Relaxed structures from a DFT study of an adlayer of CH3 on Al-terminated D023-ZrAl3(110)

They can include metastable forms and reference structures, such as a clean host or a free molecule. Learned potentials proposed many of the starting structures, and made any amorphous part.

A slab (Al66C6H18Zr18), relaxed in rev-vdW-DF2 with the first 48 atoms held:
108
Lattice="12.1265 0 0 -0.2084 12.1247 0 0 0 25" pbc="T T F"
Al 6.063 0 6
Al 0.993 1.01 6
Al 8.05 2.021 6
Al 2.979 3.031 6
Al 10.036 4.042 6
Al 4.966 5.052 6
Al -0.104 6.062 6
Al 6.952 7.073 6
Al 1.882 8.083 6
Al 8.938 9.094 6
Al 3.869 10.104 6
Al 10.925 11.114 6
Al 3.529 0.505 7.417
Zr 10.662 1.439 7.417
Zr 5.437 2.602 7.417
Al 0.444 3.537 7.417
Al 7.502 4.546 7.417
Zr 2.508 5.481 7.417
Zr 9.41 6.644 7.417
Al 4.416 7.579 7.417
Al 11.474 8.588 7.417
Zr 6.481 9.523 7.417
Zr 1.256 10.685 7.417
Al 8.389 11.62 7.417
Al 6.063 0 8.834
Al 0.993 1.01 8.834
Al 8.05 2.021 8.834
Al 2.979 3.031 8.834
Al 10.036 4.042 8.834
Al 4.966 5.052 8.834
Al -0.104 6.062 8.834
Al 6.952 7.073 8.834
Al 1.882 8.083 8.834
Al 8.938 9.094 8.834
Al 3.869 10.104 8.834
Al 10.925 11.114 8.834
Zr 3.451 0.581 10.25
Al 10.584 1.516 10.25
Al 5.515 2.525 10.25
Zr 0.522 3.46 10.25
Zr 7.423 4.623 10.25
Al 2.43 5.558 10.25
Al 9.488 6.567 10.25
Zr 4.495 7.502 10.25
Zr 11.396 8.665 10.25
Al 6.403 9.599 10.25
Al 1.334 10.608 10.25
Zr 8.467 11.543 10.25
Al 10.046 4.044 11.519
Al 6.06 0.006 11.559
Al 1.889 8.085 11.557
Al 8.927 9.08 11.65
Al 3.87 10.109 11.584
Al 1.006 1.024 11.698
Al 8.048 2.037 11.715
Al 2.962 3.021 11.68
Al 4.969 5.052 11.725
Al -0.094 6.065 11.693
Al 6.933 7.047 11.734
Al 10.9 11.086 11.764
Zr 10.681 1.458 13.024
Zr 5.396 2.588 13.031
Zr 2.522 5.472 13.02
Zr 9.412 6.635 13.015
Zr 6.482 9.526 13.043
Zr 1.271 10.688 13.035
Al 3.462 0.545 13.293
Al 0.468 3.547 13.27
Al 11.441 8.634 13.392
Al 8.464 11.607 13.393
Al 7.349 4.641 13.466
Al 4.577 7.414 13.512
Al 9.99 4.033 14.125
Al 1.926 8.077 14.18
Al 3.873 10.075 14.228
Al 5.833 12.12 14.186
Al 8.948 9.087 14.365
Al 0.996 1.052 14.528
Al 2.907 2.996 14.482
Al -0.082 6.054 14.547
Al 8.026 2.019 14.585
Al 7.05 7.133 14.83
Al 10.936 11.179 14.766
Al 4.877 4.929 14.856
C 1.897 2.038 16.241
C 8.065 2.111 16.59
H 2.898 2.343 16.616
C 11.97 5.958 16.552
H 1.803 1.044 16.725
H 1.155 2.72 16.68
C 10.611 10.745 16.702
C 7.258 7.045 16.814
H 8.346 3.123 16.928
C 4.758 4.991 16.85
H 11.547 5 16.895
H 11.324 6.762 16.942
H 8.814 1.406 16.985
H 7.087 1.868 17.032
H 0.846 6.068 16.996
H 10.991 9.747 16.975
H 9.549 10.805 16.989
H 8.179 7.599 17.065
H 3.828 4.479 17.152
H 4.707 6.013 17.248
H 7.37 6.02 17.196
H 5.6 4.473 17.335
H 6.421 7.525 17.343
H 11.154 11.486 17.314

A slab (Al66C6H18Zr18), relaxed in rev-vdW-DF2 with the first 48 atoms held:
108
Lattice="12.1265 0 0 -0.2084 12.1247 0 0 0 25" pbc="T T F"
Al 6.063 0 6
Al 0.993 1.01 6
Al 8.05 2.021 6
Al 2.979 3.031 6
Al 10.036 4.042 6
Al 4.966 5.052 6
Al -0.104 6.062 6
Al 6.952 7.073 6
Al 1.882 8.083 6
Al 8.938 9.094 6
Al 3.869 10.104 6
Al 10.925 11.114 6
Al 3.529 0.505 7.417
Zr 10.662 1.439 7.417
Zr 5.437 2.602 7.417
Al 0.444 3.537 7.417
Al 7.502 4.546 7.417
Zr 2.508 5.481 7.417
Zr 9.41 6.644 7.417
Al 4.416 7.579 7.417
Al 11.474 8.588 7.417
Zr 6.481 9.523 7.417
Zr 1.256 10.685 7.417
Al 8.389 11.62 7.417
Al 6.063 0 8.834
Al 0.993 1.01 8.834
Al 8.05 2.021 8.834
Al 2.979 3.031 8.834
Al 10.036 4.042 8.834
Al 4.966 5.052 8.834
Al -0.104 6.062 8.834
Al 6.952 7.073 8.834
Al 1.882 8.083 8.834
Al 8.938 9.094 8.834
Al 3.869 10.104 8.834
Al 10.925 11.114 8.834
Zr 3.451 0.581 10.25
Al 10.584 1.516 10.25
Al 5.515 2.525 10.25
Zr 0.522 3.46 10.25
Zr 7.423 4.623 10.25
Al 2.43 5.558 10.25
Al 9.488 6.567 10.25
Zr 4.495 7.502 10.25
Zr 11.396 8.665 10.25
Al 6.403 9.599 10.25
Al 1.334 10.608 10.25
Zr 8.467 11.543 10.25
Al 12.021 6.064 11.525
Al 8.043 2.022 11.554
Al 3.865 10.098 11.552
Al 5.855 12.123 11.585
Al 1.006 1.031 11.732
Al 2.974 3.025 11.725
Al 10.043 4.038 11.698
Al 4.989 5.073 11.701
Al 6.941 7.062 11.693
Al 1.873 8.077 11.695
Al 10.94 11.123 11.651
Al 8.963 9.113 11.752
Zr 10.637 1.418 13.021
Zr 5.438 2.618 13.043
Zr 2.519 5.47 13.016
Zr 9.407 6.637 13.023
Zr 6.464 9.514 13.038
Zr 1.264 10.695 13.027
Al 7.509 4.561 13.289
Al 4.416 7.558 13.295
Al 11.431 8.629 13.376
Al 8.454 11.498 13.4
Al 3.369 0.678 13.516
Al 0.543 3.4 13.47
Al -0.1 6.033 14.126
Al 6.048 0.007 14.222
Al 8.029 1.975 14.183
Al 3.869 10.169 14.181
Al 10.942 11.105 14.378
Al 5.008 5.123 14.503
Al 6.949 7.036 14.494
Al 10.047 4.013 14.571
Al 1.898 8.059 14.55
Al 0.876 0.953 14.847
Al 3.059 3.148 14.846
Al 8.91 9.036 14.766
C 5.948 6.009 16.238
C 10.025 4.095 16.577
H 6.405 6.955 16.606
C 1.924 8.105 16.558
H 6.526 5.191 16.692
H 4.948 6.068 16.71
C 9.329 9.364 16.705
C 0.822 0.874 16.841
C 3.046 3.218 16.843
H 9.517 5.01 16.92
H 2.94 8.318 16.93
H 1.261 8.903 16.929
H 9.529 3.223 17.031
H 11.06 4.124 16.957
H 1.598 7.147 16.992
H 10.378 9.136 16.953
H 9.11 10.396 17.021
H 0.026 0.158 17.109
H 2.09 3.595 17.237
H 3.837 3.914 17.17
H 1.762 0.503 17.275
H 0.576 1.837 17.311
H 3.251 2.244 17.309
H 8.697 8.693 17.313

A slab (Al66C6H18Zr18), relaxed in rev-vdW-DF2 with the first 48 atoms held:
108
Lattice="12.1265 0 0 -0.2084 12.1247 0 0 0 25" pbc="T T F"
Al 6.063 0 6
Al 0.993 1.01 6
Al 8.05 2.021 6
Al 2.979 3.031 6
Al 10.036 4.042 6
Al 4.966 5.052 6
Al -0.104 6.062 6
Al 6.952 7.073 6
Al 1.882 8.083 6
Al 8.938 9.094 6
Al 3.869 10.104 6
Al 10.925 11.114 6
Al 3.529 0.505 7.417
Zr 10.662 1.439 7.417
Zr 5.437 2.602 7.417
Al 0.444 3.537 7.417
Al 7.502 4.546 7.417
Zr 2.508 5.481 7.417
Zr 9.41 6.644 7.417
Al 4.416 7.579 7.417
Al 11.474 8.588 7.417
Zr 6.481 9.523 7.417
Zr 1.256 10.685 7.417
Al 8.389 11.62 7.417
Al 6.063 0 8.834
Al 0.993 1.01 8.834
Al 8.05 2.021 8.834
Al 2.979 3.031 8.834
Al 10.036 4.042 8.834
Al 4.966 5.052 8.834
Al -0.104 6.062 8.834
Al 6.952 7.073 8.834
Al 1.882 8.083 8.834
Al 8.938 9.094 8.834
Al 3.869 10.104 8.834
Al 10.925 11.114 8.834
Zr 3.451 0.581 10.25
Al 10.584 1.516 10.25
Al 5.515 2.525 10.25
Zr 0.522 3.46 10.25
Zr 7.423 4.623 10.25
Al 2.43 5.558 10.25
Al 9.488 6.567 10.25
Zr 4.495 7.502 10.25
Zr 11.396 8.665 10.25
Al 6.403 9.599 10.25
Al 1.334 10.608 10.25
Zr 8.467 11.543 10.25
Al 8.052 2.03 11.519
Al 0.98 0.998 11.649
Al -0.102 6.069 11.557
Al 1.888 8.085 11.584
Al 3.875 10.101 11.559
Al 10.038 4.051 11.693
Al 4.979 5.065 11.698
Al 6.942 7.055 11.681
Al 8.938 9.097 11.725
Al 10.9 11.094 11.734
Al 5.87 12.123 11.715
Al 2.951 3.006 11.764
Zr 10.653 1.44 13.015
Zr 5.456 2.621 13.024
Zr 2.511 5.496 13.036
Zr 9.4 6.657 13.021
Zr 6.468 9.481 13.03
Zr 1.261 10.686 13.042
Al 7.511 4.57 13.27
Al 4.458 7.512 13.293
Al 3.515 0.579 13.392
Al 0.491 3.505 13.392
Al 11.307 8.746 13.511
Al 8.487 11.468 13.469
Al 8.042 1.975 14.125
Al 12.016 6.106 14.18
Al 1.853 8.087 14.228
Al 3.864 10.082 14.186
Al 0.986 1.02 14.364
Al 10.028 4.064 14.548
Al 5.008 5.055 14.527
Al 6.919 7 14.483
Al 5.855 12.102 14.585
Al 3.045 3.043 14.765
Al 10.986 11.212 14.831
Al 8.817 9.002 14.857
C 5.979 5.977 16.241
C 9.932 3.975 16.552
H 6.251 6.986 16.618
C 5.931 12.122 16.591
C 2.608 2.711 16.701
H 6.681 5.254 16.681
H 4.987 5.851 16.721
C 10.915 11.404 16.817
H 10.701 3.285 16.936
H 8.953 3.596 16.889
C 8.876 8.893 16.851
H 7.081 0.445 16.95
H 5.309 0.602 16.991
H 2.643 1.647 16.983
H 1.62 3.113 16.976
H 10.089 4.965 17.007
H 5.857 11.107 17.009
H 11.688 0.191 17.072
H 8.353 7.972 17.159
H 9.899 8.829 17.248
H 9.894 11.523 17.206
H 3.364 3.232 17.314
H 8.371 9.744 17.334
H 11.389 10.557 17.336

A slab (Al66C6H18Zr18), relaxed in rev-vdW-DF2 with the first 48 atoms held:
108
Lattice="12.1265 0 0 -0.2084 12.1247 0 0 0 25" pbc="T T F"
Al 6.063 0 6
Al 0.993 1.01 6
Al 8.05 2.021 6
Al 2.979 3.031 6
Al 10.036 4.042 6
Al 4.966 5.052 6
Al -0.104 6.062 6
Al 6.952 7.073 6
Al 1.882 8.083 6
Al 8.938 9.094 6
Al 3.869 10.104 6
Al 10.925 11.114 6
Al 3.529 0.505 7.417
Zr 10.662 1.439 7.417
Zr 5.437 2.602 7.417
Al 0.444 3.537 7.417
Al 7.502 4.546 7.417
Zr 2.508 5.481 7.417
Zr 9.41 6.644 7.417
Al 4.416 7.579 7.417
Al 11.474 8.588 7.417
Zr 6.481 9.523 7.417
Zr 1.256 10.685 7.417
Al 8.389 11.62 7.417
Al 6.063 0 8.834
Al 0.993 1.01 8.834
Al 8.05 2.021 8.834
Al 2.979 3.031 8.834
Al 10.036 4.042 8.834
Al 4.966 5.052 8.834
Al -0.104 6.062 8.834
Al 6.952 7.073 8.834
Al 1.882 8.083 8.834
Al 8.938 9.094 8.834
Al 3.869 10.104 8.834
Al 10.925 11.114 8.834
Zr 3.451 0.581 10.25
Al 10.584 1.516 10.25
Al 5.515 2.525 10.25
Zr 0.522 3.46 10.25
Zr 7.423 4.623 10.25
Al 2.43 5.558 10.25
Al 9.488 6.567 10.25
Zr 4.495 7.502 10.25
Zr 11.396 8.665 10.25
Al 6.403 9.599 10.25
Al 1.334 10.608 10.25
Zr 8.467 11.543 10.25
Al 12.02 6.063 11.524
Al 8.044 2.022 11.555
Al 3.866 10.098 11.552
Al 5.856 12.123 11.586
Al 1.006 1.031 11.733
Al 2.973 3.026 11.727
Al 10.042 4.038 11.698
Al 4.987 5.071 11.694
Al 6.938 7.059 11.7
Al 1.874 8.078 11.693
Al 10.939 11.124 11.652
Al 8.962 9.114 11.75
Zr 10.64 1.419 13.026
Zr 5.437 2.62 13.046
Zr 2.522 5.475 13.015
Zr 9.408 6.64 13.02
Zr 6.465 9.513 13.041
Zr 1.266 10.694 13.022
Al 7.503 4.572 13.293
Al 4.41 7.569 13.284
Al 11.431 8.632 13.377
Al 8.454 11.499 13.399
Al 3.37 0.678 13.513
Al 0.543 3.404 13.476
Al -0.097 6.036 14.125
Al 6.05 0.007 14.223
Al 8.03 1.978 14.184
Al 3.869 10.174 14.182
Al 10.943 11.109 14.379
Al 5.004 5.128 14.489
Al 6.943 7.04 14.509
Al 10.043 4.034 14.57
Al 1.897 8.064 14.55
Al 0.889 0.946 14.845
Al 3.054 3.154 14.843
Al 8.915 9.036 14.767
C 5.926 6.083 16.233
C 9.945 4.044 16.576
C 1.918 8.1 16.558
H 5.8 5.069 16.664
H 6.919 6.351 16.654
H 5.178 6.754 16.679
C 9.331 9.369 16.705
C 0.911 0.812 16.837
C 2.959 3.312 16.834
H 8.892 4.069 16.904
H 2.884 8.465 16.942
H 1.137 8.783 16.929
H 10.403 3.132 16.99
H 10.453 4.919 17.01
H 1.739 7.099 16.982
H 10.354 9.058 16.968
H 9.195 10.42 17.005
H 3.52 4.214 17.133
H 0.078 12.067 17.105
H 1.916 0.641 17.248
H 1.929 3.437 17.196
H 0.481 1.697 17.329
H 8.636 8.764 17.314
H 3.405 2.449 17.351

A slab (Al66C10H30Zr18), relaxed in rev-vdW-DF2 with the first 48 atoms held:
124
Lattice="12.1265 0 0 -0.2084 12.1247 0 0 0 25" pbc="T T F"
Al 6.063 0 6
Al 0.993 1.01 6
Al 8.05 2.021 6
Al 2.979 3.031 6
Al 10.036 4.042 6
Al 4.966 5.052 6
Al -0.104 6.062 6
Al 6.952 7.073 6
Al 1.882 8.083 6
Al 8.938 9.094 6
Al 3.869 10.104 6
Al 10.925 11.114 6
Al 3.529 0.505 7.417
Zr 10.662 1.439 7.417
Zr 5.437 2.602 7.417
Al 0.444 3.537 7.417
Al 7.502 4.546 7.417
Zr 2.508 5.481 7.417
Zr 9.41 6.644 7.417
Al 4.416 7.579 7.417
Al 11.474 8.588 7.417
Zr 6.481 9.523 7.417
Zr 1.256 10.685 7.417
Al 8.389 11.62 7.417
Al 6.063 0 8.834
Al 0.993 1.01 8.834
Al 8.05 2.021 8.834
Al 2.979 3.031 8.834
Al 10.036 4.042 8.834
Al 4.966 5.052 8.834
Al -0.104 6.062 8.834
Al 6.952 7.073 8.834
Al 1.882 8.083 8.834
Al 8.938 9.094 8.834
Al 3.869 10.104 8.834
Al 10.925 11.114 8.834
Zr 3.451 0.581 10.25
Al 10.584 1.516 10.25
Al 5.515 2.525 10.25
Zr 0.522 3.46 10.25
Zr 7.423 4.623 10.25
Al 2.43 5.558 10.25
Al 9.488 6.567 10.25
Zr 4.495 7.502 10.25
Zr 11.396 8.665 10.25
Al 6.403 9.599 10.25
Al 1.334 10.608 10.25
Zr 8.467 11.543 10.25
Al 6.049 0.004 11.478
Al -0.099 6.049 11.479
Al 6.952 7.072 11.635
Al 0.989 1.006 11.656
Al 8.041 2.003 11.687
Al 10.039 4.028 11.676
Al 4.971 5.057 11.748
Al 1.865 8.074 11.684
Al 8.958 9.117 11.704
Al 3.854 10.103 11.671
Al 10.923 11.109 11.693
Al 2.945 2.995 11.813
Zr 10.687 1.412 12.994
Zr 9.419 6.658 12.997
Zr 6.482 9.535 12.98
Zr 1.237 10.707 12.987
Al 3.51 0.436 13.195
Zr 5.405 2.597 13.156
Al 0.381 3.51 13.204
Zr 2.503 5.447 13.155
Al 7.537 4.516 13.373
Al 4.393 7.606 13.375
Al 11.329 8.773 13.438
Al 8.574 11.479 13.43
Al 11.965 6.151 14.047
Al 5.95 12.066 14.044
Al 7.001 7.117 14.317
Al 1.025 1.05 14.452
Al 8.156 1.93 14.512
Al 10.091 4.056 14.533
Al 1.789 8.191 14.509
Al 3.884 10.154 14.527
Al 5.132 5.204 14.598
Al 8.852 9.035 14.809
Al 11.026 11.195 14.836
Al 2.934 2.996 14.852
H 5.679 2.313 15.494
H 2.269 5.754 15.482
C 4.613 2.336 15.813
C 2.33 4.695 15.822
H 4.386 1.317 16.16
H 1.329 4.464 16.217
C 1.669 1.676 16.347
C 7.989 1.695 16.51
C 10.289 4.197 16.53
C 1.557 8.021 16.507
C 4.037 10.339 16.526
C 5.464 5.639 16.55
H 2.043 0.7 16.698
H 0.633 1.825 16.7
H 4.638 2.998 16.694
H 3.031 4.753 16.671
H 6.515 5.918 16.744
H 7.305 0.877 16.791
H 11.067 4.925 16.81
H 0.773 7.299 16.789
C 8.596 9.076 16.791
H 4.73 11.149 16.808
C 11.118 11.088 16.829
H 8.983 1.452 16.918
H 2.245 2.424 16.911
H 4.833 6.488 16.86
H 1.263 9.003 16.908
H 7.635 2.615 17.003
H 10.541 3.228 16.988
H 9.343 4.547 16.976
H 2.489 7.714 17.007
H 7.651 8.551 17.011
H 4.442 9.406 16.953
H 3.063 10.534 17.001
H 5.256 4.795 17.227
H 8.511 10.096 17.193
H 11.111 10.055 17.203
H -0.065 11.55 17.161
H 9.405 8.555 17.326
H 10.291 11.632 17.313

A slab (Al66C10H30Zr18), relaxed in rev-vdW-DF2 with the first 48 atoms held:
124
Lattice="12.1265 0 0 -0.2084 12.1247 0 0 0 25" pbc="T T F"
Al 6.063 0 6
Al 0.993 1.01 6
Al 8.05 2.021 6
Al 2.979 3.031 6
Al 10.036 4.042 6
Al 4.966 5.052 6
Al -0.104 6.062 6
Al 6.952 7.073 6
Al 1.882 8.083 6
Al 8.938 9.094 6
Al 3.869 10.104 6
Al 10.925 11.114 6
Al 3.529 0.505 7.417
Zr 10.662 1.439 7.417
Zr 5.437 2.602 7.417
Al 0.444 3.537 7.417
Al 7.502 4.546 7.417
Zr 2.508 5.481 7.417
Zr 9.41 6.644 7.417
Al 4.416 7.579 7.417
Al 11.474 8.588 7.417
Zr 6.481 9.523 7.417
Zr 1.256 10.685 7.417
Al 8.389 11.62 7.417
Al 6.063 0 8.834
Al 0.993 1.01 8.834
Al 8.05 2.021 8.834
Al 2.979 3.031 8.834
Al 10.036 4.042 8.834
Al 4.966 5.052 8.834
Al -0.104 6.062 8.834
Al 6.952 7.073 8.834
Al 1.882 8.083 8.834
Al 8.938 9.094 8.834
Al 3.869 10.104 8.834
Al 10.925 11.114 8.834
Zr 3.451 0.581 10.25
Al 10.584 1.516 10.25
Al 5.515 2.525 10.25
Zr 0.522 3.46 10.25
Zr 7.423 4.623 10.25
Al 2.43 5.558 10.25
Al 9.488 6.567 10.25
Zr 4.495 7.502 10.25
Zr 11.396 8.665 10.25
Al 6.403 9.599 10.25
Al 1.334 10.608 10.25
Zr 8.467 11.543 10.25
Al 6.067 0.001 11.48
Al -0.084 6.044 11.508
Al 4.942 5.027 11.641
Al 1.815 8.066 11.642
Al 3.882 10.179 11.626
Al 0.998 1.024 11.721
Al 8.043 1.978 11.665
Al 2.988 3.033 11.707
Al 10.072 4.027 11.658
Al 8.906 9.101 11.728
Al 10.903 11.107 11.715
Al 6.917 7.029 11.77
Zr 10.661 1.443 13.009
Zr 9.473 6.611 12.98
Zr 1.233 10.689 12.984
Zr 5.432 2.633 13.097
Zr 2.562 5.503 13.143
Zr 6.447 9.513 13.113
Al 3.43 0.523 13.229
Al 4.053 7.97 13.218
Al 7.661 4.384 13.25
Al 11.404 8.696 13.303
Al 8.477 11.565 13.265
Al 0.496 3.464 13.38
Al 6.063 0.002 14.038
Al -0.095 6.09 14.102
Al 5.258 5.627 14.215
Al 2.92 2.892 14.449
Al 8.924 8.898 14.518
Al 8.106 1.887 14.552
Al 10.158 4.042 14.596
Al 1.634 8.224 14.602
Al 3.769 10.314 14.605
Al 0.949 0.984 14.709
Al 10.917 11.104 14.685
Al 7.824 6.341 15.139
H 5.461 2.667 15.528
H 2.746 5.723 15.539
H 6.391 9.549 15.496
C 3.855 5.82 15.673
C 4.38 2.578 15.811
C 7.463 9.461 15.815
H 4.008 6.838 16.063
H 4.252 1.557 16.198
H 7.72 10.445 16.235
C 7.949 1.686 16.549
H 4.097 5.11 16.476
C 10.341 4.099 16.598
C 1.449 8.086 16.6
H 7.42 8.733 16.642
C 3.92 10.452 16.605
C 10.596 10.724 16.642
C 1.248 1.336 16.679
H 4.272 3.279 16.651
H 7.33 0.813 16.817
H 1.483 2.379 16.943
H 10.895 3.209 16.938
H 10.903 4.993 16.916
H 0.949 7.153 16.907
H 0.83 8.931 16.94
H 10.352 9.68 16.899
H 4.545 11.312 16.897
H 8.943 1.549 17.001
H 7.485 2.571 17.015
C 7.247 6.099 17.027
H 4.384 9.552 17.042
H 9.804 11.372 17.048
H 2.042 0.69 17.087
H 9.373 4.109 17.12
H 2.409 8.14 17.132
H 2.929 10.579 17.067
H 0.305 1.083 17.193
H 6.989 5.044 17.216
H 11.536 10.966 17.166
H 6.371 6.71 17.293
H 8.074 6.37 17.703

A slab (Al66C10H30Zr18), relaxed in rev-vdW-DF2 with the first 48 atoms held:
124
Lattice="12.1265 0 0 -0.2084 12.1247 0 0 0 25" pbc="T T F"
Al 6.063 0 6
Al 0.993 1.01 6
Al 8.05 2.021 6
Al 2.979 3.031 6
Al 10.036 4.042 6
Al 4.966 5.052 6
Al -0.104 6.062 6
Al 6.952 7.073 6
Al 1.882 8.083 6
Al 8.938 9.094 6
Al 3.869 10.104 6
Al 10.925 11.114 6
Al 3.529 0.505 7.417
Zr 10.662 1.439 7.417
Zr 5.437 2.602 7.417
Al 0.444 3.537 7.417
Al 7.502 4.546 7.417
Zr 2.508 5.481 7.417
Zr 9.41 6.644 7.417
Al 4.416 7.579 7.417
Al 11.474 8.588 7.417
Zr 6.481 9.523 7.417
Zr 1.256 10.685 7.417
Al 8.389 11.62 7.417
Al 6.063 0 8.834
Al 0.993 1.01 8.834
Al 8.05 2.021 8.834
Al 2.979 3.031 8.834
Al 10.036 4.042 8.834
Al 4.966 5.052 8.834
Al -0.104 6.062 8.834
Al 6.952 7.073 8.834
Al 1.882 8.083 8.834
Al 8.938 9.094 8.834
Al 3.869 10.104 8.834
Al 10.925 11.114 8.834
Zr 3.451 0.581 10.25
Al 10.584 1.516 10.25
Al 5.515 2.525 10.25
Zr 0.522 3.46 10.25
Zr 7.423 4.623 10.25
Al 2.43 5.558 10.25
Al 9.488 6.567 10.25
Zr 4.495 7.502 10.25
Zr 11.396 8.665 10.25
Al 6.403 9.599 10.25
Al 1.334 10.608 10.25
Zr 8.467 11.543 10.25
Al 6.049 0.004 11.479
Al -0.099 6.049 11.48
Al 6.952 7.072 11.635
Al 0.989 1.007 11.656
Al 8.041 2.004 11.686
Al 10.039 4.029 11.675
Al 4.971 5.057 11.746
Al 1.865 8.075 11.684
Al 8.958 9.117 11.705
Al 3.854 10.104 11.671
Al 10.923 11.109 11.694
Al 2.945 2.995 11.813
Zr 10.687 1.413 12.994
Zr 9.419 6.657 12.996
Zr 6.482 9.535 12.982
Zr 1.237 10.708 12.987
Al 3.51 0.437 13.195
Zr 5.405 2.598 13.156
Al 0.382 3.511 13.204
Zr 2.504 5.447 13.155
Al 7.539 4.516 13.371
Al 4.393 7.607 13.373
Al 11.329 8.773 13.439
Al 8.574 11.479 13.432
Al 11.966 6.152 14.048
Al 5.95 12.066 14.044
Al 7.002 7.117 14.318
Al 1.025 1.051 14.452
Al 8.156 1.93 14.513
Al 10.091 4.056 14.533
Al 1.79 8.191 14.508
Al 3.884 10.155 14.527
Al 5.133 5.207 14.591
Al 8.853 9.033 14.81
Al 11.026 11.197 14.837
Al 2.934 2.997 14.851
H 5.682 2.324 15.497
H 2.279 5.758 15.484
C 4.615 2.343 15.813
C 2.338 4.698 15.822
H 4.391 1.325 16.163
H 1.338 4.469 16.221
C 1.673 1.68 16.345
C 7.988 1.702 16.511
C 10.291 4.199 16.53
C 5.478 5.649 16.54
C 1.559 8.023 16.507
C 4.038 10.343 16.525
H 2.048 0.706 16.697
H 0.635 1.827 16.695
H 4.634 3.007 16.692
H 3.042 4.752 16.669
H 6.493 6.047 16.719
H 7.288 0.898 16.796
H 11.086 4.911 16.807
H 0.783 7.292 16.791
C 8.612 9.062 16.794
C 11.113 11.098 16.831
H 4.716 11.166 16.804
H 8.977 1.442 16.918
H 2.245 2.431 16.911
H 4.762 6.412 16.887
H 1.254 9.003 16.904
H 7.652 2.63 17.001
H 10.52 3.227 16.993
H 9.353 4.575 16.972
H 2.495 7.729 17.008
H 7.674 8.53 17.022
H 4.462 9.418 16.951
H 3.062 10.52 17.003
H 5.394 4.769 17.198
H 8.525 10.079 17.203
H 11.115 10.066 17.209
H -0.076 11.571 17.164
H 9.43 8.544 17.319
H 10.279 11.634 17.31

A slab (Al66C10H30Zr18), relaxed in rev-vdW-DF2 with the first 48 atoms held:
124
Lattice="12.1265 0 0 -0.2084 12.1247 0 0 0 25" pbc="T T F"
Al 6.063 0 6
Al 0.993 1.01 6
Al 8.05 2.021 6
Al 2.979 3.031 6
Al 10.036 4.042 6
Al 4.966 5.052 6
Al -0.104 6.062 6
Al 6.952 7.073 6
Al 1.882 8.083 6
Al 8.938 9.094 6
Al 3.869 10.104 6
Al 10.925 11.114 6
Al 3.529 0.505 7.417
Zr 10.662 1.439 7.417
Zr 5.437 2.602 7.417
Al 0.444 3.537 7.417
Al 7.502 4.546 7.417
Zr 2.508 5.481 7.417
Zr 9.41 6.644 7.417
Al 4.416 7.579 7.417
Al 11.474 8.588 7.417
Zr 6.481 9.523 7.417
Zr 1.256 10.685 7.417
Al 8.389 11.62 7.417
Al 6.063 0 8.834
Al 0.993 1.01 8.834
Al 8.05 2.021 8.834
Al 2.979 3.031 8.834
Al 10.036 4.042 8.834
Al 4.966 5.052 8.834
Al -0.104 6.062 8.834
Al 6.952 7.073 8.834
Al 1.882 8.083 8.834
Al 8.938 9.094 8.834
Al 3.869 10.104 8.834
Al 10.925 11.114 8.834
Zr 3.451 0.581 10.25
Al 10.584 1.516 10.25
Al 5.515 2.525 10.25
Zr 0.522 3.46 10.25
Zr 7.423 4.623 10.25
Al 2.43 5.558 10.25
Al 9.488 6.567 10.25
Zr 4.495 7.502 10.25
Zr 11.396 8.665 10.25
Al 6.403 9.599 10.25
Al 1.334 10.608 10.25
Zr 8.467 11.543 10.25
Al 6.049 0.004 11.479
Al -0.099 6.049 11.479
Al 6.953 7.073 11.634
Al 0.989 1.007 11.656
Al 8.041 2.004 11.687
Al 10.039 4.028 11.675
Al 4.971 5.057 11.748
Al 1.865 8.075 11.684
Al 8.959 9.117 11.704
Al 3.854 10.104 11.671
Al 10.923 11.11 11.694
Al 2.945 2.995 11.813
Zr 10.687 1.414 12.993
Zr 9.42 6.656 12.995
Zr 6.484 9.535 12.982
Zr 1.237 10.708 12.988
Al 3.51 0.436 13.195
Zr 5.405 2.597 13.156
Al 0.381 3.511 13.204
Zr 2.504 5.447 13.155
Al 7.538 4.516 13.372
Al 4.394 7.606 13.374
Al 11.329 8.773 13.438
Al 8.575 11.478 13.433
Al 11.965 6.152 14.047
Al 5.951 12.066 14.044
Al 7.001 7.117 14.316
Al 1.025 1.051 14.451
Al 8.157 1.929 14.513
Al 10.091 4.056 14.532
Al 1.79 8.191 14.508
Al 3.885 10.154 14.527
Al 5.133 5.205 14.598
Al 8.855 9.031 14.81
Al 11.025 11.198 14.837
Al 2.934 2.996 14.852
H 5.683 2.32 15.493
H 2.271 5.756 15.481
C 4.616 2.341 15.811
C 2.333 4.697 15.82
H 4.392 1.322 16.16
H 1.333 4.465 16.217
C 1.673 1.683 16.344
C 7.989 1.702 16.511
C 10.29 4.2 16.529
C 5.469 5.639 16.549
C 1.558 8.023 16.507
C 4.039 10.343 16.525
H 2.038 0.704 16.696
H 0.637 1.839 16.693
H 4.639 3.004 16.691
H 3.034 4.755 16.669
H 6.525 5.902 16.741
H 7.297 0.892 16.795
H 11.081 4.916 16.807
H 0.776 7.299 16.789
C 8.629 9.035 16.796
C 11.097 11.107 16.832
H 4.718 11.166 16.804
H 8.98 1.452 16.919
H 2.253 2.426 16.911
H 4.851 6.499 16.855
H 1.261 9.005 16.905
H 7.643 2.627 17
H 10.524 3.229 16.992
H 9.35 4.57 16.972
H 2.491 7.72 17.007
H 7.71 8.469 17.025
H 4.462 9.419 16.953
H 3.063 10.522 17.003
H 5.248 4.801 17.229
H 8.509 10.046 17.212
H 11.131 10.077 17.211
H -0.112 11.612 17.174
H 9.467 8.541 17.311
H 10.24 11.615 17.302
